Simulation summary

Calculations on an O atom (bonded to 1 Ga and 3 Zn; to 1 Ga and 2 Zn without the defect; 3.55 Å from the defect) at an O vacancy (charge +2; the missing O was bonded to 1 Ga and 2 Zn; nearest metals Zn at 1.9 Å, Ga at 2.2 Å, Zn at 2.6 Å, Ga at 3.2 Å and Ga at 3.9 Å) in amorphous Ga-Zn-O with Ga:Zn = 1:2 with DFT-r2SCAN (remark: not checked against measurements; a learned potential made the glass; includes a lasting rearrangement of the glass; without the cell's charged background, about 0.2 eV higher per unit of positive charge; with the core hole its sign may differ) yield an initial-state contribution to the O 1s binding energy shift from the average over O atoms in the defect-free film of -0.02 eV and an O 1s BE shift (initial state only, same atom, defective minus pristine) of 0.21 eV.
Calculations on an O atom (bonded to 1 In and 2 Ga; 3.97 Å from the defect) at interstitial H (charge +1; as a hydroxyl; nearest metals Ga at 2.3 Å, Ga at 2.5 Å, In at 2.7 Å, In at 2.8 Å and Ga at 3.3 Å) in amorphous In-Ga oxide (In:Ga = 1:1) with DFT-r2SCAN (remark: not checked against measurements; a learned potential made the glass; includes a lasting rearrangement of the glass; without the cell's charged background, about 0.2 eV higher per unit of positive charge; with the core hole its sign may differ) yield an initial-state contribution to the O 1s binding energy shift from the average over O atoms in the defect-free film of -0.06 eV and an O 1s BE shift (initial state only, same atom, defective minus pristine) of 0.20 eV.
Calculations on an O atom (bonded to 2 In and 1 Ga; 3.02 Å from the defect) at an O vacancy holding one H (charge -1; as H on metal; the missing O was bonded to 3 Ga; nearest metals Ga at 2.0 Å, Ga at 2.0 Å, Ga at 2.6 Å, In at 3.2 Å and Ga at 3.3 Å) in amorphous In-Ga oxide (In:Ga = 1:2) with DFT-r2SCAN (remark: not checked against measurements; a learned potential made the glass; metals trap two of the electrons, and in HSE06 such forms are almost never as stable as charge +1; without the cell's charged background, about 0.2 eV higher per unit of positive charge; with the core hole its sign may differ) yield an initial-state contribution to the O 1s binding energy shift from the average over O atoms in the defect-free film of -0.60 eV and an O 1s BE shift (initial state only, same atom, defective minus pristine) of -0.02 eV.
Calculations on an O atom (bonded to 1 In, 1 Ga and 2 Zn; 2.89 Å from the defect) at an O vacancy (charge +2; the missing O was bonded to 2 In and 2 Zn; nearest metals Zn at 2.2 Å, In at 2.2 Å, Zn at 2.6 Å, In at 2.6 Å and Ga at 3.3 Å) in a-InGaZnO (In:Ga:Zn = 5:1:6) with DFT-r2SCAN (remark: not checked against measurements; a learned potential made the glass; without the cell's charged background, about 0.2 eV higher per unit of positive charge; with the core hole its sign may differ) yield an initial-state contribution to the O 1s binding energy shift from the average over O atoms in the defect-free film of 0.38 eV and an O 1s BE shift (initial state only, same atom, defective minus pristine) of -0.11 eV.
Calculations on an O atom (bonded to 1 Ga and 3 Zn; 3.18 Å from the defect) at an O vacancy with one H 4.2 Å away (charge -1; as H on metal; the missing O was bonded to 1 In and 3 Zn; the metals nearest to the vacant site are Ga at 1.5 Å, In at 1.8 Å, Zn at 2.5 Å, Zn at 2.6 Å and Zn at 3.3 Å) in a-InGaZnO (In:Ga:Zn = 1:1:4) with DFT-r2SCAN (remark: not checked against measurements; a learned potential made the glass; metals trap two of the electrons, and in HSE06 such forms are almost never as stable as charge +1; without the cell's charged background, about 0.2 eV higher per unit of positive charge; with the core hole its sign may differ) yield an initial-state contribution to the O 1s binding energy shift from the average over O atoms in the defect-free film of -0.29 eV and an O 1s BE shift (initial state only, same atom, defective minus pristine) of 0.01 eV.
Calculations on an O atom (bonded to 1 In and 2 Ga; 3.31 Å from the defect) at an O vacancy holding one H (charge +1; as H on metal; the missing O was bonded to 3 Ga; nearest metals Ga at 1.8 Å, Ga at 2.0 Å, Ga at 2.5 Å, Ga at 3.4 Å and In at 3.6 Å) in amorphous In-Ga-Zn oxide (In:Ga:Zn = 1:4:1) with DFT-r2SCAN (remark: not checked against measurements; a learned potential made the glass; without the cell's charged background, about 0.2 eV higher per unit of positive charge; with the core hole its sign may differ) yield an initial-state contribution to the O 1s binding energy shift from the average over O atoms in the defect-free film of -0.17 eV and an O 1s BE shift (initial state only, same atom, defective minus pristine) of 0.18 eV.
Calculations on an O atom (bonded to 2 In and 1 Ga; to 2 In, 1 Ga and 1 Zn without the defect; 3.18 Å from the defect) at an O vacancy holding two H (charge 0; as two H on metals; the missing O was bonded to 1 In and 3 Zn; nearest metals Zn at 1.8 Å, In at 1.9 Å, Zn at 2.0 Å, Zn at 3.2 Å and Zn at 3.2 Å) in underdense amorphous InGaZnO4 of density 4.75 g/cm³ with DFT-r2SCAN (remark: not checked against measurements; a learned potential made the glass; includes a lasting rearrangement of the glass; with the core hole its sign may differ) yield an initial-state contribution to the O 1s binding energy shift from the average over O atoms in the defect-free film of 0.01 eV and an O 1s BE shift (initial state only, same atom, defective minus pristine) of -0.12 eV.
Calculations on an O atom (bonded to 1 Ga and 2 Zn; 3.58 Å from the defect) at an O vacancy (charge 0; the missing O was bonded to 2 Ga and 1 Zn; nearest metals Ga at 1.7 Å, Zn at 1.9 Å, Ga at 2.9 Å, Ga at 3.0 Å and Ga at 3.6 Å) in amorphous Ga-Zn-O with Ga:Zn = 1:1 with DFT-r2SCAN (remark: not checked against measurements; a learned potential made the glass; includes a lasting rearrangement of the glass; with the core hole its sign may differ) yield an initial-state contribution to the O 1s binding energy shift from the average over O atoms in the defect-free film of -0.57 eV and an O 1s BE shift (initial state only, same atom, defective minus pristine) of 0.04 eV.
With DFT-r2SCAN, we obtain for an O atom (bonded to 3 In; 3.37 Å from the defect) at an O vacancy holding one H (charge -1; as H on metal; the missing O was bonded to 2 In and 1 Ga; nearest metals In at 1.6 Å, In at 2.1 Å, Ga at 2.4 Å, Zn at 3.6 Å and In at 3.9 Å) in amorphous In-Ga-Zn oxide (In:Ga:Zn = 10:1:1) (remark: not checked against measurements; a learned potential made the glass; it may ionize in a larger cell; metals trap two of the electrons, and in HSE06 such forms are almost never as stable as charge +1; without the cell's charged background, about 0.2 eV higher per unit of positive charge; with the core hole its sign may differ) an initial-state contribution to the O 1s binding energy shift from the average over O atoms in the defect-free film of -0.72 eV and an O 1s BE shift (initial state only, same atom, defective minus pristine) of -0.11 eV.
Calculations on an O atom (bonded to 2 Ga and 2 Zn; 3.00 Å from the defect) at interstitial H (charge -1; as H on metal; nearest metals Zn at 1.7 Å, Zn at 1.9 Å, Zn at 2.0 Å, Zn at 3.1 Å and Zn at 3.4 Å) in a-InGaZnO (In:Ga:Zn = 1:3:6) with DFT-r2SCAN (remark: not checked against measurements; a learned potential made the glass; usually not the lowest form at this charge; includes a lasting rearrangement of the glass; without the cell's charged background, about 0.2 eV higher per unit of positive charge; with the core hole its sign may differ) yield an initial-state contribution to the O 1s binding energy shift from the average over O atoms in the defect-free film of 0.12 eV and an O 1s BE shift (initial state only, same atom, defective minus pristine) of 0.17 eV.
Calculations on an O atom (bonded to 1 In, 1 Ga and 1 Zn; 2.15 Å from the defect) at interstitial H (charge +1; as a hydroxyl; nearest metals Zn at 2.4 Å, In at 2.5 Å, Zn at 2.7 Å, In at 2.8 Å and Ga at 2.8 Å) in a-InGaZnO (In:Ga:Zn = 3:1:2) with DFT-r2SCAN (remark: not checked against measurements; a learned potential made the glass; without the cell's charged background, about 0.2 eV higher per unit of positive charge; with the core hole its sign may differ) yield an initial-state contribution to the O 1s binding energy shift from the average over O atoms in the defect-free film of 0.40 eV and an O 1s BE shift (initial state only, same atom, defective minus pristine) of 0.25 eV.
Calculations on an O atom (bonded to 2 In, 1 Ga and 1 Zn; 3.56 Å from the defect) at an O vacancy with one H 3.4 Å away (charge -1; as H on metal; the missing O was bonded to 2 In, 1 Ga and 1 Zn; the metals nearest to the vacant site are In at 1.5 Å, In at 1.8 Å, In at 2.6 Å, In at 2.8 Å and Ga at 3.4 Å) in a-InGaZnO (In:Ga:Zn = 2:3:1) with DFT-r2SCAN (remark: not checked against measurements; a learned potential made the glass; metals trap two of the electrons, and in HSE06 such forms are almost never as stable as charge +1; without the cell's charged background, about 0.2 eV higher per unit of positive charge; with the core hole its sign may differ) yield an initial-state contribution to the O 1s binding energy shift from the average over O atoms in the defect-free film of 0.45 eV and an O 1s BE shift (initial state only, same atom, defective minus pristine) of 0.11 eV.
Calculations on an O atom (bonded to 3 Ga; 2.92 Å from the defect) at an O vacancy holding one H (charge +1; as H on metal; the missing O was bonded to 2 Ga and 1 Zn; nearest metals Ga at 1.8 Å, Zn at 2.1 Å, Ga at 2.7 Å, Ga at 3.6 Å and Ga at 3.6 Å) in amorphous Ga-Zn-O with Ga:Zn = 2:1 with DFT-r2SCAN (remark: not checked against measurements; a learned potential made the glass; without the cell's charged background, about 0.2 eV higher per unit of positive charge; with the core hole its sign may differ) yield an initial-state contribution to the O 1s binding energy shift from the average over O atoms in the defect-free film of 0.04 eV and an O 1s BE shift (initial state only, same atom, defective minus pristine) of -0.04 eV.
Calculations on an O atom (bonded to 2 In and 2 Zn; 3.49 Å from the defect) at an O vacancy (charge 0; the missing O was bonded to 1 In and 2 Zn; nearest metals Zn at 1.7 Å, In at 1.8 Å, Zn at 2.4 Å, In at 3.5 Å and In at 3.5 Å) in amorphous In-Zn-O with In:Zn = 2:1 with DFT-r2SCAN (remark: not checked against measurements; a learned potential made the glass; includes a lasting rearrangement of the glass; with the core hole its sign may differ) yield an initial-state contribution to the O 1s binding energy shift from the average over O atoms in the defect-free film of 0.04 eV and an O 1s BE shift (initial state only, same atom, defective minus pristine) of -0.11 eV.
Calculations on an O atom (bonded to 1 In and 2 Ga; 3.19 Å from the defect) at an O vacancy holding one H (charge -1; as H on metal; the missing O was bonded to 2 In and 2 Ga; nearest metals Ga at 1.6 Å, In at 2.1 Å, Ga at 2.2 Å, In at 2.8 Å and Zn at 3.4 Å) in a-InGaZnO (In:Ga:Zn = 3:2:1) with DFT-r2SCAN (remark: not checked against measurements; a learned potential made the glass; it may ionize in a larger cell; metals trap two of the electrons, and in HSE06 such forms are almost never as stable as charge +1; without the cell's charged background, about 0.2 eV higher per unit of positive charge; with the core hole its sign may differ) yield an initial-state contribution to the O 1s binding energy shift from the average over O atoms in the defect-free film of 0.33 eV and an O 1s BE shift (initial state only, same atom, defective minus pristine) of -0.31 eV.
Calculations on an O atom (bonded to 2 In, 1 Ga and 1 Zn; 2.71 Å from the defect) at an O vacancy holding one H (charge -1; as H on metal; the missing O was bonded to 1 Ga and 3 Zn; nearest metals Zn at 1.7 Å, Ga at 2.1 Å, Zn at 2.5 Å, Zn at 2.8 Å and In at 2.8 Å) in a-InGaZnO (In:Ga:Zn = 2:1:2) with DFT-r2SCAN (remark: not checked against measurements; a learned potential made the glass; it may ionize in a larger cell; metals trap two of the electrons, and in HSE06 such forms are almost never as stable as charge +1; without the cell's charged background, about 0.2 eV higher per unit of positive charge; with the core hole its sign may differ) yield an initial-state contribution to the O 1s binding energy shift from the average over O atoms in the defect-free film of -0.61 eV and an O 1s BE shift (initial state only, same atom, defective minus pristine) of 0.02 eV.
With DFT-r2SCAN, we obtain for an O atom (bonded to 1 In and 2 Ga; 2.84 Å from the defect) at interstitial H (charge -1; as H on metal; nearest metals In at 1.8 Å, In at 2.0 Å, In at 3.0 Å, In at 3.4 Å and Ga at 3.5 Å) in amorphous In-Ga oxide (In:Ga = 2:1) (remark: not checked against measurements; a learned potential made the glass; usually not the lowest form at this charge; includes a lasting rearrangement of the glass; without the cell's charged background, about 0.2 eV higher per unit of positive charge; with the core hole its sign may differ) an initial-state contribution to the O 1s binding energy shift from the average over O atoms in the defect-free film of -0.41 eV and an O 1s BE shift (initial state only, same atom, defective minus pristine) of -0.26 eV.
Calculations on an O atom (bonded to 1 In, 1 Ga and 2 Zn; 2.85 Å from the defect) at an O vacancy holding one H (charge +1; as H on metal; the missing O was bonded to 2 In and 1 Ga; nearest metals In at 1.9 Å, In at 2.1 Å, Ga at 2.8 Å, Zn at 3.3 Å and Ga at 3.4 Å) in a-InGaZnO (In:Ga:Zn = 1:3:2) with DFT-r2SCAN (remark: not checked against measurements; a learned potential made the glass; without the cell's charged background, about 0.2 eV higher per unit of positive charge; with the core hole its sign may differ) yield an initial-state contribution to the O 1s binding energy shift from the average over O atoms in the defect-free film of 0.50 eV and an O 1s BE shift (initial state only, same atom, defective minus pristine) of 0.03 eV.
Calculations on an O atom (bonded to 2 Ga and 1 Zn; 2.93 Å from the defect) at interstitial H (charge -1; as H on metal; nearest metals Zn at 1.7 Å, Ga at 1.7 Å, Zn at 2.5 Å, Ga at 2.9 Å and Ga at 3.1 Å) in amorphous Ga-Zn-O with Ga:Zn = 5:1 with DFT-r2SCAN (remark: not checked against measurements; a learned potential made the glass; usually not the lowest form at this charge; without the cell's charged background, about 0.2 eV higher per unit of positive charge; with the core hole its sign may differ) yield an initial-state contribution to the O 1s binding energy shift from the average over O atoms in the defect-free film of -0.14 eV and an O 1s BE shift (initial state only, same atom, defective minus pristine) of -0.01 eV.
With DFT-r2SCAN, we obtain for an O atom (bonded to 3 In; 2.28 Å from the defect) at an O vacancy holding two H (charge 0; as two H on metals; the missing O was bonded to 2 In and 2 Ga; nearest metals Ga at 1.8 Å, In at 2.3 Å, Ga at 2.5 Å, In at 2.6 Å and Ga at 3.5 Å) in amorphous In-Ga-O with In:Ga = 3:1 (remark: not checked against measurements; a learned potential made the glass; with the core hole its sign may differ) an initial-state contribution to the O 1s binding energy shift from the average over O atoms in the defect-free film of -0.08 eV and an O 1s BE shift (initial state only, same atom, defective minus pristine) of -0.14 eV.
With DFT-r2SCAN, we obtain for an O atom (bonded to 4 In; 3.07 Å from the defect) at an O vacancy with one H 4.2 Å away (charge -1; as H on metal; the missing O was bonded to 1 In and 2 Ga; the metals nearest to the vacant site are Zn at 1.7 Å, In at 1.8 Å, In at 2.3 Å, In at 2.4 Å and Ga at 3.5 Å) in a-InGaZnO (In:Ga:Zn = 4:1:1) (remark: not checked against measurements; a learned potential made the glass; metals trap two of the electrons, and in HSE06 such forms are almost never as stable as charge +1; without the cell's charged background, about 0.2 eV higher per unit of positive charge; with the core hole its sign may differ) an initial-state contribution to the O 1s binding energy shift from the average over O atoms in the defect-free film of 0.32 eV and an O 1s BE shift (initial state only, same atom, defective minus pristine) of -0.12 eV.
Calculations on an O atom (bonded to 2 In and 1 Ga; 3.74 Å from the defect) at an O vacancy with one H 2.3 Å away (charge -1; as H on metal; the missing O was bonded to 1 In and 2 Ga; the metals nearest to the vacant site are Ga at 1.7 Å, In at 1.7 Å, Ga at 2.2 Å, Zn at 3.2 Å and In at 3.2 Å) in a-InGaZnO (In:Ga:Zn = 2:1:1) with DFT-r2SCAN (remark: not checked against measurements; a learned potential made the glass; it may ionize in a larger cell; metals trap two of the electrons, and in HSE06 such forms are almost never as stable as charge +1; without the cell's charged background, about 0.2 eV higher per unit of positive charge; with the core hole its sign may differ) yield an initial-state contribution to the O 1s binding energy shift from the average over O atoms in the defect-free film of 0.48 eV and an O 1s BE shift (initial state only, same atom, defective minus pristine) of 0.06 eV.
Calculations on an O atom (bonded to 4 Zn; 3.98 Å from the defect) at interstitial H (charge -1; as a hydroxyl; nearest metals Zn at 2.4 Å, Zn at 2.5 Å, Zn at 2.5 Å, Zn at 2.8 Å and Zn at 3.1 Å) in amorphous Ga-Zn-O with Ga:Zn = 1:5 with DFT-r2SCAN (remark: not checked against measurements; a learned potential made the glass; it may ionize in a larger cell; metals trap two of the electrons, and in HSE06 such forms are almost never as stable as charge +1; without the cell's charged background, about 0.2 eV higher per unit of positive charge; with the core hole its sign may differ) yield an initial-state contribution to the O 1s binding energy shift from the average over O atoms in the defect-free film of -0.15 eV and an O 1s BE shift (initial state only, same atom, defective minus pristine) of -0.10 eV.
Calculations on an O atom (bonded to 2 In and 1 Zn; to 2 In and 2 Zn without the defect; 3.09 Å from the defect) at an O vacancy (charge +2; the missing O was bonded to 2 In and 2 Zn; nearest metals In at 2.3 Å, In at 2.5 Å, Zn at 2.5 Å, Zn at 2.7 Å and Zn at 2.8 Å) in amorphous In-Ga-Zn oxide (In:Ga:Zn = 5:1:3) with DFT-r2SCAN (remark: not checked against measurements; a learned potential made the glass; includes a lasting rearrangement of the glass; without the cell's charged background, about 0.2 eV higher per unit of positive charge; with the core hole its sign may differ) yield an initial-state contribution to the O 1s binding energy shift from the average over O atoms in the defect-free film of -0.52 eV and an O 1s BE shift (initial state only, same atom, defective minus pristine) of -0.42 eV.
Calculations on an O atom (bonded to 1 In and 3 Zn; 2.88 Å from the defect) at an O vacancy (charge +2; the missing O was bonded to 1 In and 3 Zn; nearest metals Zn at 2.3 Å, In at 2.3 Å, Zn at 2.6 Å, Zn at 2.7 Å and Zn at 2.7 Å) in amorphous In-Zn-O with In:Zn = 1:3 with DFT-r2SCAN (remark: not checked against measurements; a learned potential made the glass; without the cell's charged background, about 0.2 eV higher per unit of positive charge; with the core hole its sign may differ) yield an initial-state contribution to the O 1s binding energy shift from the average over O atoms in the defect-free film of 0.12 eV and an O 1s BE shift (initial state only, same atom, defective minus pristine) of 0.26 eV.
Calculations on an O atom (bonded to 2 In, 1 Ga and 1 Zn; 2.74 Å from the defect) at interstitial H (charge -1; as a hydroxyl; nearest metals Ga at 2.5 Å, In at 2.6 Å, In at 2.7 Å, Zn at 2.8 Å and In at 2.8 Å) in a-InGaZnO (In:Ga:Zn = 3:1:1) with DFT-r2SCAN (remark: not checked against measurements; a learned potential made the glass; it may ionize in a larger cell; metals trap two of the electrons, and in HSE06 such forms are almost never as stable as charge +1; without the cell's charged background, about 0.2 eV higher per unit of positive charge; with the core hole its sign may differ) yield an initial-state contribution to the O 1s binding energy shift from the average over O atoms in the defect-free film of 0.15 eV and an O 1s BE shift (initial state only, same atom, defective minus pristine) of -0.52 eV.
Calculations on an O atom (bonded to 4 In; 2.96 Å from the defect) at an O vacancy holding one H (charge -1; as H on metal; the missing O was bonded to 3 In; nearest metals In at 1.8 Å, In at 2.1 Å, In at 2.4 Å, In at 3.4 Å and In at 3.6 Å) in amorphous In-Zn-O with In:Zn = 5:1 with DFT-r2SCAN (remark: not checked against measurements; a learned potential made the glass; it may ionize in a larger cell; metals trap two of the electrons, and in HSE06 such forms are almost never as stable as charge +1; without the cell's charged background, about 0.2 eV higher per unit of positive charge; with the core hole its sign may differ) yield an initial-state contribution to the O 1s binding energy shift from the average over O atoms in the defect-free film of 0.09 eV and an O 1s BE shift (initial state only, same atom, defective minus pristine) of 0.00 eV.
Calculations on an O atom (bonded to 1 In and 2 Zn; 2.81 Å from the defect) at interstitial H (charge -1; as H on metal; nearest metals Zn at 1.7 Å, Ga at 1.7 Å, Zn at 2.6 Å, Ga at 3.2 Å and In at 3.3 Å) in a-InGaZnO (In:Ga:Zn = 1:1:2) with DFT-r2SCAN (remark: not checked against measurements; a learned potential made the glass; usually not the lowest form at this charge; includes a lasting rearrangement of the glass; without the cell's charged background, about 0.2 eV higher per unit of positive charge; with the core hole its sign may differ) yield an initial-state contribution to the O 1s binding energy shift from the average over O atoms in the defect-free film of -0.39 eV and an O 1s BE shift (initial state only, same atom, defective minus pristine) of 0.16 eV.
Calculations on an O atom (bonded to 1 In and 3 Zn; to 1 In and 2 Zn without the defect; 3.44 Å from the defect) at interstitial H (charge -1; as a hydroxyl; nearest metals Zn at 2.5 Å, In at 2.6 Å, In at 2.8 Å, Zn at 2.8 Å and In at 3.5 Å) in amorphous In-Zn-O with In:Zn = 1:1 with DFT-r2SCAN (remark: not checked against measurements; a learned potential made the glass; it may ionize in a larger cell; metals trap two of the electrons, and in HSE06 such forms are almost never as stable as charge +1; includes a lasting rearrangement of the glass; without the cell's charged background, about 0.2 eV higher per unit of positive charge; with the core hole its sign may differ) yield an initial-state contribution to the O 1s binding energy shift from the average over O atoms in the defect-free film of 0.31 eV and an O 1s BE shift (initial state only, same atom, defective minus pristine) of 0.52 eV.
Calculations on an O atom (bonded to 2 In and 2 Zn; 2.72 Å from the defect) at interstitial H (charge -1; as H on metal; nearest metals In at 1.9 Å, Zn at 2.0 Å, In at 2.2 Å, In at 3.2 Å and In at 3.2 Å) in amorphous In-Zn-O with In:Zn = 1:2 with DFT-r2SCAN (remark: not checked against measurements; a learned potential made the glass; usually not the lowest form at this charge; without the cell's charged background, about 0.2 eV higher per unit of positive charge; with the core hole its sign may differ) yield an initial-state contribution to the O 1s binding energy shift from the average over O atoms in the defect-free film of -0.34 eV and an O 1s BE shift (initial state only, same atom, defective minus pristine) of -0.18 eV.
Calculations on an O atom (bonded to 3 Ga; 2.92 Å from the defect) at an O vacancy (charge 0; the missing O was bonded to 1 In and 2 Ga; nearest metals Ga at 1.6 Å, Ga at 2.1 Å, In at 2.2 Å, Ga at 3.0 Å and Ga at 3.3 Å) in amorphous In-Ga oxide (In:Ga = 1:5) with DFT-r2SCAN (remark: not checked against measurements; a learned potential made the glass; with the core hole its sign may differ) yield an initial-state contribution to the O 1s binding energy shift from the average over O atoms in the defect-free film of -0.28 eV and an O 1s BE shift (initial state only, same atom, defective minus pristine) of -0.11 eV.
Calculations on an O atom (bonded to 2 In and 1 Zn; 3.86 Å from the defect) at an O vacancy (charge 0; the missing O was bonded to 1 In, 1 Ga and 2 Zn; nearest metals Ga at 1.5 Å, Zn at 1.7 Å, Zn at 2.1 Å, In at 2.4 Å and Zn at 3.4 Å) in amorphous In-Ga-Zn oxide (In:Ga:Zn = 4:2:3) with DFT-r2SCAN (remark: not checked against measurements; a learned potential made the glass; with the core hole its sign may differ) yield an initial-state contribution to the O 1s binding energy shift from the average over O atoms in the defect-free film of -0.39 eV and an O 1s BE shift (initial state only, same atom, defective minus pristine) of -0.10 eV.